Relaxed structures from a DFT study of Ni on Si's site at the Si core of the Frank partial of vacancy type in SiC (P63mc)

They can include metastable forms and reference structures, such as a clean host or a free molecule. Learned potentials proposed many of the starting structures, and made any amorphous part.

The defect in the dipole's cell (C360NiSi359, net moment 2 μB), relaxed in r2SCAN:
720
Lattice="15.9459 -19.0004 0.0069 16.0182 19.0004 0.1043 0 0 12.3107" pbc="T T T"
Si 19.466 -8.437 0.046
Si 24.78 -8.014 0.068
C 19.467 -6.551 0.063
C 14.194 -6.488 0.051
Si 15.98 -5.931 0.069
Si 21.233 -5.877 0.074
C 16.032 -4.06 0.106
C 21.263 -4.01 0.096
C 10.71 -3.706 0.068
Si 17.797 -3.441 0.112
Si 12.55 -3.335 0.104
C 8.989 2.866 0.12
Si 21.25 3.987 0.148
C 10.686 5.609 0.117
Si 7.116 5.748 0.067
C 21.276 5.848 0.107
C 16.01 5.931 0.125
Si 12.454 6.381 0.12
Si 17.77 6.571 0.116
C 7.124 7.656 0.065
C 12.461 8.262 0.097
C 17.767 8.464 0.091
Si 10.651 8.693 0.086
Si 15.99 9.08 0.091
C 10.652 10.581 0.066
C 17.874 -1.567 0.152
C 12.692 -1.51 0.188
Si 10.982 -0.868 0.237
Si 16.134 -0.936 0.162
Si 21.359 -0.926 0.152
C 16.127 0.93 0.195
Si 19.542 1.546 0.224
Si 14.391 1.552 0.209
C 14.294 3.412 0.164
C 19.494 3.418 0.157
Si 10.733 3.749 0.155
Si 16.033 4.057 0.155
C 11.044 0.92 0.295
C 21.28 0.906 0.305
Si 9.224 1.026 0.399
Si 6.356 0.232 1.223
C 4.494 -0.356 1.343
C 25.261 0.437 1.346
C 7.999 -3.316 1.406
C 2.63 -2.9 1.443
Si 4.459 -2.305 1.417
Si 0.791 0.325 1.423
C 16.783 -16.753 1.468
C 18.616 -14.202 1.519
C 13.231 -14.039 1.499
Si 15.03 -13.489 1.512
Si 20.404 -13.52 1.547
C 15.039 -11.571 1.542
C 9.729 -11.1 1.518
Si 13.284 -10.823 1.536
C 7.944 -8.386 1.501
Si 11.512 -8.146 1.538
C 6.166 -5.673 1.476
Si 7.971 -5.222 1.462
Si 24.217 -1.128 1.539
C 30.896 -0.304 1.535
Si 27.191 0.526 1.477
C 6.349 2.286 1.479
Si 2.664 2.878 1.468
C 20.398 -11.592 1.574
Si 18.605 -10.998 1.562
C 18.594 -9.099 1.581
C 13.263 -8.931 1.554
C 23.909 -8.731 1.601
Si 16.827 -8.458 1.577
Si 22.087 -8.317 1.597
C 16.841 -6.569 1.604
C 22.014 -6.487 1.612
C 11.518 -6.264 1.556
Si 18.61 -5.943 1.614
Si 13.338 -5.832 1.592
Ni 23.859 -5.767 1.6
C 18.651 -4.068 1.643
C 13.398 -3.982 1.639
C 23.922 -3.895 1.596
Si 20.404 -3.415 1.643
Si 9.818 -3.009 1.61
Si 25.543 -2.984 1.591
C 29.117 -2.927 1.565
C 27.364 2.516 1.561
Si 29.187 3.025 1.574
Si 8.038 3.309 1.632
Si 23.877 3.795 1.577
C 8.028 5.22 1.618
C 23.932 5.643 1.588
Si 25.753 6.002 1.6
Si 9.773 6.103 1.647
Si 20.415 6.507 1.643
C 9.791 7.991 1.629
Si 7.975 8.381 1.606
C 15.12 8.426 1.635
C 20.417 8.39 1.621
Si 23.994 8.723 1.608
Si 13.325 8.948 1.631
Si 18.655 9.078 1.625
C 13.315 10.847 1.608
C 18.642 10.977 1.606
Si 11.506 11.312 1.602
Si 22.202 11.416 1.602
Si 16.858 11.635 1.603
C 11.498 13.228 1.589
C 16.844 13.557 1.582
Si 13.222 14.093 1.58
Si 18.641 14.175 1.575
Si 14.978 16.757 1.553
Si 15.183 -3.418 1.65
C 15.278 -1.554 1.699
C 20.491 -1.552 1.684
Si 13.551 -0.914 1.725
Si 18.733 -0.942 1.695
Si 16.961 1.561 1.733
C 11.679 3.324 1.706
C 16.897 3.438 1.697
C 22.093 3.353 1.691
Si 13.41 3.994 1.698
Si 18.643 4.053 1.692
C 13.369 5.846 1.664
C 18.641 5.93 1.659
Si 15.124 6.539 1.659
C 9.951 -1.178 1.805
C 13.569 0.928 1.758
C 18.699 0.924 1.753
Si 11.829 1.509 1.809
Si 22.168 1.507 1.882
C 8.765 -0.067 2.046
C 7.283 -0.557 2.611
Si 24.481 1.265 2.83
Si 7.181 -2.508 2.9
Si 3.567 0.306 2.916
C 14.041 -16.691 3.003
Si 15.874 -16.097 3.012
C 15.912 -14.173 3.046
Si 12.38 -13.298 3.043
Si 8.846 -7.848 3.04
C 8.832 -5.948 3.018
Si 5.314 -4.946 3.006
C 5.347 -3.002 2.966
C 1.72 -0.324 2.952
C 28.065 -0.268 3.04
C 3.587 2.237 2.998
Si 5.404 2.909 3.026
Si 17.711 -13.557 3.062
C 17.714 -11.639 3.093
C 12.381 -11.385 3.07
Si 15.94 -10.97 3.087
Si 21.258 -10.891 3.125
Si 10.636 -10.569 3.06
C 15.932 -9.075 3.109
C 21.242 -9.011 3.138
C 10.599 -8.677 3.07
Si 14.176 -8.366 3.101
Si 19.466 -8.438 3.13
Si 24.78 -8.015 3.137
C 14.194 -6.488 3.128
Si 15.98 -5.931 3.147
Si 10.661 -5.57 3.095
Si 26.529 -5.254 3.138
C 10.71 -3.706 3.145
Si 23.009 -3.359 3.145
C 26.512 -3.322 3.137
Si 28.173 -2.325 3.104
C 23.156 -1.451 3.107
Si 29.965 0.358 3.072
C 24.698 3.085 3.092
Si 26.543 3.322 3.11
C 5.382 4.871 3.08
C 26.6 5.245 3.135
Si 7.116 5.748 3.144
Si 23.074 6.328 3.139
C 7.124 7.656 3.142
C 23.076 8.203 3.145
C 10.652 10.58 3.142
C 21.304 10.847 3.143
C 15.974 10.983 3.146
Si 14.174 11.556 3.142
Si 19.539 11.587 3.141
C 14.151 13.498 3.122
C 19.53 13.508 3.119
Si 15.932 14.19 3.117
C 15.907 16.119 3.095
Si 17.731 16.752 3.083
C 19.466 -6.551 3.16
C 24.837 -6.139 3.204
Si 21.231 -5.878 3.155
C 16.032 -4.06 3.183
C 21.263 -4.011 3.172
Si 17.797 -3.441 3.188
Si 12.55 -3.335 3.182
C 17.874 -1.567 3.229
Si 16.134 -0.936 3.24
Si 21.36 -0.927 3.228
C 8.989 2.866 3.197
C 14.294 3.412 3.241
C 19.494 3.418 3.235
Si 10.733 3.749 3.232
Si 21.249 3.987 3.225
Si 16.033 4.057 3.231
C 10.686 5.609 3.194
C 21.276 5.849 3.184
C 16.01 5.931 3.201
Si 12.454 6.381 3.197
Si 17.77 6.571 3.193
C 12.461 8.262 3.175
C 17.767 8.464 3.168
Si 10.651 8.693 3.165
Si 21.321 8.956 3.156
Si 15.99 9.08 3.168
C 12.692 -1.51 3.265
Si 10.982 -0.868 3.314
C 16.127 0.93 3.272
Si 19.543 1.546 3.301
Si 14.391 1.552 3.286
C 11.044 0.92 3.373
C 21.281 0.906 3.383
Si 9.224 1.026 3.476
Si 6.356 0.232 4.3
C 4.494 -0.356 4.421
C 25.256 0.453 4.422
C 16.783 -16.753 4.545
Si 7.971 -5.222 4.539
C 8 -3.316 4.484
C 2.63 -2.901 4.52
Si 4.459 -2.305 4.494
Si 0.791 0.325 4.501
Si 2.664 2.877 4.546
C 18.616 -14.202 4.597
C 13.231 -14.039 4.577
Si 15.03 -13.489 4.59
Si 20.404 -13.521 4.626
C 15.039 -11.571 4.62
C 9.729 -11.099 4.595
Si 18.604 -10.999 4.64
Si 13.284 -10.823 4.613
C 13.263 -8.93 4.632
C 7.944 -8.386 4.578
Si 11.512 -8.146 4.616
C 11.518 -6.264 4.634
C 6.166 -5.673 4.553
C 29.119 -2.93 4.646
Si 24.228 -1.113 4.617
C 30.896 -0.305 4.613
Si 27.187 0.53 4.555
C 6.349 2.286 4.557
C 27.364 2.519 4.639
Si 14.978 16.757 4.632
C 20.397 -11.594 4.654
C 18.592 -9.1 4.661
C 23.92 -8.741 4.677
Si 16.825 -8.458 4.656
Si 22.112 -8.309 4.675
C 16.837 -6.569 4.685
C 22.115 -6.441 4.695
Si 18.602 -5.94 4.696
Si 13.338 -5.831 4.669
Si 23.861 -5.708 4.702
C 18.648 -4.066 4.721
C 13.398 -3.982 4.716
C 23.85 -3.89 4.693
Si 15.183 -3.418 4.728
Si 20.4 -3.41 4.718
Si 9.818 -3.009 4.687
Si 25.504 -2.976 4.676
Si 29.187 3.026 4.651
Si 8.038 3.309 4.71
Si 23.877 3.796 4.654
C 8.028 5.22 4.696
C 23.932 5.644 4.665
C 13.37 5.845 4.74
C 18.641 5.931 4.736
Si 25.753 6.002 4.678
Si 9.775 6.101 4.725
Si 15.124 6.538 4.736
Si 20.415 6.508 4.721
C 9.794 7.986 4.706
Si 7.979 8.379 4.682
C 15.121 8.425 4.712
C 20.417 8.39 4.699
Si 23.994 8.724 4.685
Si 13.327 8.946 4.709
Si 18.655 9.078 4.703
C 13.317 10.845 4.685
C 18.642 10.976 4.683
Si 11.508 11.307 4.679
Si 22.202 11.416 4.679
Si 16.858 11.634 4.681
C 11.507 13.222 4.671
C 16.844 13.557 4.66
Si 13.225 14.092 4.66
Si 18.641 14.175 4.653
C 15.278 -1.553 4.776
C 20.491 -1.549 4.761
Si 13.551 -0.914 4.802
Si 18.732 -0.94 4.772
C 13.569 0.928 4.835
C 18.698 0.925 4.83
Si 16.96 1.561 4.81
C 11.679 3.324 4.783
C 16.896 3.438 4.774
C 22.093 3.356 4.768
Si 13.41 3.993 4.774
Si 18.642 4.054 4.769
C 9.951 -1.178 4.882
Si 11.829 1.509 4.886
Si 22.168 1.511 4.961
C 8.765 -0.067 5.124
C 7.283 -0.557 5.689
Si 24.477 1.272 5.908
C 5.347 -3.002 6.044
Si 7.182 -2.508 5.977
C 1.72 -0.324 6.03
Si 3.568 0.306 5.994
C 14.04 -16.692 6.081
Si 15.873 -16.098 6.09
C 15.912 -14.173 6.124
Si 17.711 -13.557 6.139
Si 12.381 -13.298 6.121
C 12.382 -11.384 6.148
Si 10.636 -10.569 6.137
C 10.598 -8.677 6.148
Si 8.846 -7.848 6.117
C 8.832 -5.948 6.096
Si 5.314 -4.946 6.084
C 28.06 -0.27 6.116
Si 29.962 0.356 6.149
C 3.587 2.237 6.076
Si 5.405 2.908 6.104
C 17.713 -11.639 6.171
Si 15.939 -10.97 6.165
Si 21.261 -10.887 6.2
C 15.931 -9.075 6.187
C 21.247 -8.999 6.209
Si 14.175 -8.366 6.179
Si 19.469 -8.437 6.205
Si 24.796 -8.039 6.22
C 14.192 -6.488 6.207
C 19.476 -6.549 6.23
C 24.803 -6.169 6.231
Si 15.977 -5.93 6.225
Si 21.231 -5.869 6.232
Si 10.66 -5.57 6.173
Si 26.525 -5.266 6.214
C 10.71 -3.706 6.223
Si 22.988 -3.313 6.22
C 26.498 -3.335 6.209
Si 28.163 -2.332 6.178
C 23.153 -1.418 6.188
C 24.698 3.09 6.171
Si 26.543 3.324 6.188
C 5.382 4.87 6.157
C 26.6 5.246 6.212
Si 7.116 5.748 6.221
Si 23.074 6.328 6.216
C 7.125 7.656 6.22
C 23.076 8.203 6.223
C 17.768 8.464 6.246
Si 10.658 8.685 6.242
Si 21.321 8.956 6.233
Si 15.991 9.079 6.246
C 10.662 10.567 6.22
C 21.304 10.847 6.221
C 15.975 10.982 6.224
Si 14.175 11.554 6.22
Si 19.539 11.587 6.218
C 14.154 13.496 6.201
C 19.53 13.507 6.196
Si 15.933 14.189 6.195
C 15.908 16.118 6.173
Si 17.731 16.751 6.161
C 16.031 -4.06 6.261
C 21.253 -4.002 6.252
Si 17.795 -3.439 6.266
Si 12.55 -3.335 6.26
C 17.873 -1.565 6.306
C 12.693 -1.509 6.343
Si 16.133 -0.935 6.317
Si 21.356 -0.915 6.307
C 16.127 0.93 6.35
C 8.989 2.866 6.275
C 14.294 3.412 6.319
C 19.493 3.421 6.313
Si 10.734 3.748 6.31
Si 21.249 3.988 6.303
Si 16.032 4.057 6.309
C 10.688 5.607 6.272
C 21.276 5.85 6.262
C 16.01 5.931 6.279
Si 12.457 6.378 6.275
Si 17.77 6.571 6.271
C 12.467 8.256 6.252
Si 10.982 -0.868 6.392
Si 19.539 1.55 6.379
Si 14.39 1.552 6.364
C 11.044 0.92 6.45
C 21.275 0.914 6.46
Si 9.224 1.026 6.554
Si 6.356 0.232 7.378
C 4.494 -0.356 7.499
C 25.259 0.46 7.5
C 16.782 -16.753 7.623
C 6.166 -5.673 7.631
Si 7.971 -5.222 7.617
C 8 -3.316 7.561
C 2.631 -2.901 7.598
Si 4.459 -2.305 7.572
Si 0.791 0.324 7.578
Si 27.187 0.531 7.633
C 6.35 2.285 7.634
Si 2.664 2.877 7.623
C 18.616 -14.202 7.674
C 13.231 -14.038 7.655
Si 15.03 -13.489 7.667
Si 20.405 -13.519 7.703
C 15.039 -11.571 7.697
C 20.398 -11.59 7.729
C 9.73 -11.099 7.673
Si 18.604 -10.998 7.717
Si 13.284 -10.822 7.691
C 18.593 -9.099 7.737
C 13.262 -8.931 7.71
Si 16.826 -8.458 7.733
C 7.944 -8.386 7.656
Si 11.512 -8.146 7.694
C 11.517 -6.264 7.712
Si 13.337 -5.831 7.747
Si 25.498 -2.975 7.747
C 29.115 -2.932 7.72
Si 24.228 -1.103 7.693
C 30.894 -0.306 7.69
C 27.365 2.52 7.716
Si 29.187 3.026 7.729
Si 23.878 3.798 7.732
C 23.932 5.645 7.743
C 11.501 13.216 7.744
C 16.845 13.556 7.737
Si 13.222 14.089 7.735
Si 18.642 14.174 7.73
Si 14.976 16.756 7.708
C 23.922 -8.748 7.756
Si 22.115 -8.307 7.752
C 16.84 -6.569 7.76
C 22.115 -6.439 7.766
Si 18.606 -5.939 7.77
Si 23.861 -5.709 7.756
C 18.645 -4.065 7.799
C 13.398 -3.982 7.794
C 23.844 -3.888 7.753
Si 15.183 -3.417 7.806
Si 20.394 -3.407 7.798
Si 9.818 -3.009 7.765
C 20.49 -1.546 7.839
Si 18.731 -0.938 7.85
Si 8.038 3.309 7.788
C 22.093 3.357 7.846
Si 18.641 4.055 7.847
C 8.028 5.22 7.774
C 13.371 5.843 7.819
C 18.641 5.931 7.814
Si 25.753 6.003 7.756
Si 9.776 6.1 7.802
Si 15.125 6.538 7.814
Si 20.415 6.508 7.799
C 9.796 7.984 7.784
Si 7.98 8.375 7.761
C 15.123 8.424 7.79
C 20.417 8.39 7.777
Si 23.994 8.724 7.763
Si 13.328 8.943 7.787
Si 18.655 9.077 7.781
C 13.319 10.843 7.763
C 18.642 10.976 7.761
Si 11.51 11.301 7.757
Si 22.202 11.416 7.757
Si 16.859 11.634 7.759
C 15.278 -1.553 7.854
Si 13.551 -0.914 7.88
C 13.569 0.928 7.913
C 18.696 0.927 7.908
Si 16.959 1.562 7.888
C 11.68 3.323 7.862
C 16.896 3.439 7.852
Si 13.41 3.992 7.853
C 9.951 -1.178 7.96
Si 11.829 1.509 7.964
Si 22.167 1.512 8.038
C 8.766 -0.067 8.202
C 7.283 -0.557 8.766
Si 24.479 1.272 8.986
C 5.347 -3.002 9.122
Si 7.182 -2.508 9.055
C 1.72 -0.324 9.107
Si 3.567 0.306 9.071
C 14.041 -16.692 9.158
Si 15.873 -16.098 9.167
C 15.912 -14.173 9.201
Si 17.711 -13.557 9.217
Si 12.381 -13.298 9.198
C 17.713 -11.639 9.248
C 12.382 -11.384 9.225
Si 15.939 -10.97 9.242
Si 10.636 -10.569 9.215
C 10.598 -8.677 9.226
Si 8.846 -7.848 9.195
C 8.832 -5.948 9.174
Si 5.314 -4.946 9.162
C 28.062 -0.27 9.193
Si 29.963 0.356 9.226
C 3.587 2.237 9.154
Si 5.405 2.908 9.181
C 24.698 3.09 9.25
C 5.382 4.87 9.234
C 15.908 16.118 9.249
Si 17.731 16.751 9.238
Si 21.261 -10.887 9.277
C 15.931 -9.075 9.263
C 21.248 -8.999 9.284
Si 14.175 -8.366 9.256
Si 19.469 -8.437 9.281
Si 24.796 -8.038 9.295
C 14.192 -6.488 9.283
C 19.476 -6.549 9.304
C 24.803 -6.169 9.279
Si 15.978 -5.93 9.301
Si 21.231 -5.869 9.307
Si 10.66 -5.57 9.251
Si 26.525 -5.266 9.287
C 16.031 -4.059 9.339
C 21.253 -4.001 9.327
C 10.71 -3.706 9.301
Si 17.795 -3.439 9.345
Si 12.55 -3.335 9.338
Si 22.988 -3.313 9.285
C 26.498 -3.335 9.28
Si 28.164 -2.332 9.253
C 23.153 -1.417 9.263
Si 26.544 3.324 9.266
C 26.6 5.246 9.29
Si 7.116 5.748 9.3
C 21.276 5.849 9.34
Si 23.074 6.328 9.295
Si 17.77 6.571 9.349
C 7.125 7.656 9.298
C 23.077 8.203 9.301
C 12.467 8.256 9.33
C 17.768 8.464 9.324
Si 10.658 8.685 9.32
Si 21.321 8.956 9.311
Si 15.991 9.079 9.324
C 10.662 10.567 9.299
C 21.304 10.847 9.299
C 15.975 10.982 9.302
Si 14.175 11.554 9.298
Si 19.539 11.587 9.296
C 14.154 13.496 9.276
C 19.53 13.507 9.274
Si 15.933 14.189 9.272
C 17.873 -1.565 9.384
C 12.693 -1.509 9.421
Si 16.133 -0.935 9.395
Si 21.356 -0.916 9.384
C 16.126 0.93 9.428
Si 14.39 1.552 9.442
C 8.989 2.866 9.353
C 14.294 3.412 9.397
C 19.493 3.421 9.39
Si 10.734 3.748 9.388
Si 21.249 3.988 9.381
Si 16.032 4.057 9.388
C 10.688 5.607 9.35
C 16.01 5.931 9.358
Si 12.457 6.378 9.353
Si 10.982 -0.868 9.47
C 11.044 0.92 9.528
C 21.275 0.914 9.537
Si 19.539 1.55 9.456
Si 9.224 1.026 9.632
Si 6.356 0.232 10.456
C 8 -3.316 10.639
Si 4.459 -2.305 10.649
C 4.494 -0.356 10.576
C 25.26 0.454 10.577
C 16.783 -16.753 10.7
C 13.231 -14.038 10.732
Si 15.03 -13.489 10.745
C 7.944 -8.386 10.734
C 6.166 -5.673 10.709
Si 7.97 -5.222 10.695
C 2.63 -2.901 10.675
Si 0.791 0.325 10.656
Si 27.189 0.53 10.709
C 6.349 2.286 10.712
Si 2.664 2.877 10.701
C 18.616 -14.202 10.752
Si 20.404 -13.52 10.779
C 15.039 -11.571 10.775
C 20.397 -11.593 10.805
C 9.729 -11.1 10.751
Si 18.604 -10.999 10.793
Si 13.284 -10.823 10.769
C 18.592 -9.1 10.812
C 13.263 -8.931 10.788
C 23.92 -8.74 10.836
Si 16.825 -8.458 10.809
Si 22.112 -8.308 10.828
Si 11.512 -8.146 10.771
C 16.837 -6.569 10.835
C 22.115 -6.44 10.838
C 11.518 -6.264 10.79
Si 18.603 -5.939 10.844
Si 13.338 -5.831 10.825
Si 23.861 -5.707 10.81
C 23.85 -3.889 10.813
Si 9.818 -3.009 10.843
Si 25.503 -2.975 10.819
C 29.119 -2.93 10.795
Si 24.227 -1.111 10.77
C 30.896 -0.305 10.768
C 27.365 2.519 10.794
Si 29.187 3.026 10.806
Si 23.878 3.795 10.811
C 23.932 5.642 10.822
Si 25.753 6.002 10.834
Si 7.979 8.379 10.84
Si 23.994 8.724 10.841
C 13.317 10.845 10.841
C 18.642 10.976 10.839
Si 11.508 11.307 10.835
Si 22.202 11.416 10.835
Si 16.858 11.634 10.837
C 11.508 13.223 10.817
C 16.844 13.557 10.815
Si 13.225 14.092 10.81
Si 18.641 14.175 10.808
Si 14.978 16.757 10.784
C 18.648 -4.066 10.876
C 13.398 -3.982 10.872
Si 15.183 -3.418 10.884
Si 20.401 -3.41 10.878
C 15.278 -1.553 10.932
C 20.491 -1.548 10.917
Si 18.732 -0.94 10.928
Si 8.038 3.309 10.865
C 11.679 3.324 10.94
C 16.896 3.438 10.93
C 22.093 3.354 10.924
Si 13.41 3.993 10.931
Si 18.642 4.054 10.925
C 8.028 5.22 10.852
C 13.37 5.845 10.898
C 18.641 5.931 10.892
Si 9.775 6.101 10.88
Si 15.124 6.538 10.892
Si 20.415 6.507 10.877
C 9.794 7.986 10.862
C 15.121 8.425 10.868
C 20.417 8.39 10.855
Si 13.327 8.946 10.864
Si 18.655 9.078 10.859
C 9.951 -1.178 11.038
Si 13.551 -0.914 10.958
C 13.569 0.928 10.991
C 18.697 0.925 10.986
Si 11.829 1.509 11.042
Si 16.96 1.561 10.966
Si 22.166 1.508 11.114
C 8.765 -0.067 11.28
C 7.283 -0.557 11.844
Si 7.182 -2.508 12.133
Si 3.567 0.306 12.149
Si 24.481 1.263 12.063
C 14.041 -16.691 12.236
Si 15.874 -16.097 12.245
Si 5.314 -4.946 12.24
C 5.347 -3.002 12.199
C 1.72 -0.324 12.185
C 3.587 2.237 12.231
C 15.912 -14.173 12.279
Si 17.712 -13.557 12.294
Si 12.38 -13.299 12.276
C 17.714 -11.638 12.326
C 12.381 -11.385 12.303
Si 15.94 -10.97 12.32
Si 10.636 -10.569 12.293
C 15.932 -9.075 12.341
C 10.599 -8.677 12.304
Si 14.176 -8.366 12.334
Si 8.846 -7.848 12.273
C 24.838 -6.138 12.305
C 8.832 -5.948 12.251
Si 10.661 -5.57 12.328
Si 28.173 -2.324 12.328
C 23.154 -1.447 12.345
C 28.066 -0.268 12.27
Si 29.965 0.358 12.304
Si 5.404 2.909 12.259
C 24.697 3.083 12.33
Si 26.543 3.321 12.344
C 5.382 4.871 12.312
C 15.907 16.119 12.327
Si 17.731 16.752 12.316
Si 21.258 -10.891 12.351
C 21.242 -9.01 12.355
Si 26.53 -5.254 12.363
Si 23.008 -3.356 12.359
C 26.512 -3.321 12.351
C 26.599 5.244 12.368
Si 23.074 6.328 12.372
C 23.076 8.203 12.378
Si 21.321 8.956 12.389
C 21.304 10.847 12.376
C 15.974 10.983 12.38
Si 14.174 11.556 12.375
Si 19.539 11.587 12.374
C 14.151 13.498 12.355
C 19.53 13.508 12.352
Si 15.932 14.19 12.35
